{"formula": "MnFeF6", "sg": "#12", "xc": "r2SCAN+U", "formation energy [eV/atom]": -2.67}